{"formula": "LiScIrSb", "sg": "No. 216", "xc": "HSE06", "computed least direct gap [eV]": 1.67, "computed band gap with spin-orbit coupling [eV]": 1.51, "density [g/cm³]": 9.32, "energy above competing phases [meV/atom]": -9}
{"formula": "Ba2AgO3", "sg": "C2/m", "xc": "r²SCAN+rVV10", "formation energy [eV per atom]": -2.1}
{"formula": "Ga7BN8", "sg": "Cm", "xc": "r2SCAN", "magnetic moment [μB per atom]": 0.0}
{"formula": "CaN₇", "sg": "No. 12", "xc": "r2SCAN", "density [g/cm³]": 1.31, "energy above competing phases [meV/atom]": 72, "cohesive energy [eV/atom]": 4.63, "states at Fermi level [per eV per atom]": 0.48}
{"formula": "HfTiMo(11-20) surface", "sg": "No. 156", "xc": "r2SCAN", "surface energy [J/m²]": 2.2}
{"formula": "CdIn2GeP4", "sg": "I-42m", "xc": "r²SCAN+rVV10", "density [g/cm³]": 4.69, "energy above competing phases [meV/atom]": 6, "cohesive energy [eV/atom]": 3.36}
{"formula": "Zn₃Al₁₄O₂₄", "sg": "No. 119", "xc": "HSE06", "formation energy [eV per atom]": -2.9}
{"formula": "rock-salt hafnium mononitride", "sg": "No. 225", "case": "isolated O impurity", "xc": "r2SCAN", "heat of solution of O on N's site [eV]": -4.20, "heat of solution of O on N's site at saturation [eV]": 1.24, "change of volume by one atom of O on N's site [Å³]": 0.7}
{"formula": "strontium peroxide", "sg": "No. 139", "xc": "HSE06", "computed band gap [eV]": 4.7}
{"formula": "BaSrScGaSnO₃", "sg": "No. 129", "xc": "PBEsol", "volume [Å³ per atom]": 18}
{"formula": "Tl₂ReO₆", "sg": "No. 136", "xc": "r2SCAN", "density [g/cm³]": 9.51, "energy above competing phases [meV/atom]": 174, "cohesive energy [eV/atom]": 4.35, "states at Fermi level [per eV per atom]": 0.07}
{"formula": "RbCuZnTe₂", "sg": "No. 8", "case": "no spin", "xc": "r2SCAN", "formation energy [eV per atom]": -0.7}
{"formula": "K₄MgS₃", "sg": "No. 12", "xc": "HSE06", "computed least direct gap [eV]": 3.27}
{"formula": "KCu2Rh6O12", "sg": "C2/m", "xc": "r2SCAN", "volume [Å³ per atom]": 13}
{"formula": "HfTiAl2", "sg": "I4/mmm", "xc": "r2SCAN", "density [g/cm³]": 6.70, "energy above competing phases [meV/atom]": 59, "cohesive energy [eV/atom]": 4.97, "states at Fermi level [per eV per atom]": 0.68}
{"formula": "Cs3Pt2Cu", "sg": "R-3c", "xc": "PBEsol", "volume [Å³ per atom]": 34}
{"formula": "ZrTeO₅", "sg": "No. 14", "xc": "HSE06", "computed band gap [eV]": 4.2}
{"formula": "cubic samaria(1 1 1) surface", "xc": "r2SCAN", "surface energy [J/m²]": 1.0}
{"formula": "La2NiO4", "sg": "P42/ncm", "xc": "r²SCAN+U", "bulk modulus [GPa]": 137}
{"formula": "TiIBr", "sg": "No. 160", "xc": "HSE06+D3", "computed band gap [eV]": 2.2}
{"formula": "Ba₆Mo₅AsO₂₄", "sg": "No. 2", "xc": "r2SCAN", "volume [Å³ per atom]": 17}
{"formula": "Ba₆Mg₁₉In₄", "sg": "No. 216", "xc": "r2SCAN", "magnetic moment [μB per atom]": 0.0}
{"formula": "Bi₁₀MnTe₇", "sg": "No. 164", "xc": "r²SCAN+rVV10", "volume [Å³ per atom]": 34}
{"formula": "Li₆LaSb₂As", "sg": "No. 160", "xc": "r²SCAN+rVV10", "density [g/cm³]": 4.25, "energy above competing phases [meV/atom]": 12, "cohesive energy [eV/atom]": 3.20}